{"formula": "V4O9", "sg": "C2/m, no. 12", "xc": "DFT (r2SCAN)", "shear elastic modulus [GPa]": 71, "Young modulus [GPa]": 186}
{"formula": "Sn2(AsO4)(PO4)(OH)2·2H2O", "sg": "P-1, no. 2", "xc": "DFT (r2SCAN)", "formation energy per atom [eV per atom]": -1.52}